Calculated properties

## ordered GaSb0.5P0.5 (Pmc21), in the Ga2AsP lattice
GAM results
K_0: 93 GPa

## MoSbF6 (R-3), on the lattice of MoBiF6
MGGAC results
net spin moment: 0.38 Bohr magnetons per atom

## Sc6CoNi (Pmmm), -1.2% uniaxial strain along [010]
GGA-PBEsol results
electronic density of states near the Fermi level (within about 0.2 eV): 1.483 states/eV per atom
spin polarization near the Fermi level: 1.91 %
maximum atom-resolved spin moment: 0.093 μ_B
strain energy per atom: 0.852 meV per atom
tension-positive uniaxial stress: -1.011 GPa

## CaSn2S3 (P-3m1), at 1.5 GPa
HSE results
strong-absorption onset (α = 10 μm⁻¹): 2.334 eV
R at 589 nm: 34.09 %
refractive index at 589 nm: 3.789
optical constant k at λ = 589 nm: 0.241
refractive index at 193 nm: 1.264
optical constant k at λ = 193 nm: 2.331

## Cl5 K3 Mn1 (I4/mcm), AFM, alternating (101) planes
HSE results
theoretical lowest direct bandgap: 5.619 eV
maximum atom-resolved spin moment: 4.440 μ_B

## Hf2Ni3Cu3 (R32), on the lattice of Ti2Ni3Cu3
TPSS results
electronic density of states near the Fermi level (within about 0.2 eV): 0.414 states/eV per atom

## Al7 Co2 Mn2 (C2/m), +2% (001) biaxial strain
GGA-PBEsol results
strain energy per atom: 8.852 meV per atom
average in-plane stress (tensile positive): 5.197 GPa

## Ca2 O4 Sn1 (Pbam), +1.5% (001) biaxial strain
rigid-ion Morse (force field) results
strain energy per atom: 4.540 meV per atom
average in-plane stress (tensile positive): 3.621 GPa

## Sr4Ni3AuIn4 (Pm)
MACE-MPA-0 (machine-learned potential) results
softest optical mode frequency at q = 0 (negative if unstable): 48.41 cm⁻¹

## S3 Y2 (Fddd)
GGA-PBEsol results
electron effective mass m*: 0.43 m₀

## C1 Ga1 Ir3 (Pm-3m)
SOGGA results
K_0: 295 GPa

## Bi2 Nb3 P2 Zr1 (P3m1)
PET-OMat-S (machine-learned potential) results
elastic constant C44: 77.37 GPa
ν_H: 0.314
v_L (polycrystal): 4.643 km s⁻¹
S-wave velocity of the polycrystalline material: 2.419 km s⁻¹
Debye temperature from elastic constants: 294.4 K